Calculated properties

- RhAl7 (P4/mmm): DFT-r2SCAN theoretical density 4.010 g/cm3, mean nearest-neighbor separation 2.726 Å, unit cell dimension a 3.919 Å, c-axis length 7.867 Å, mean Rh-site bond distance (CN = 12) 2.731 Å
- NbMoB2 (Pmc21): PET-OMat-S (machine-learned potential) lowest ω_opt(Γ) (< 0 if imaginary) 172.3 cm⁻¹